DFT results

Formula; Space group; Theory; Result
RaLa2Cr2TiO9; Cmmm; r2SCAN+U; "d_NN(Cr–O) 1.96 Å; d_NN(Ti–O) 1.96 Å; d_NN(La–O) 2.54 Å; d_NN(Ra–O) 2.81 Å"
Sc8CP3S4; R-3m; r2SCAN; "d_NN(Sc–C) 2.40 Å; d_NN(Sc–P) 2.57 Å; d_NN(Sc–S) 2.63 Å"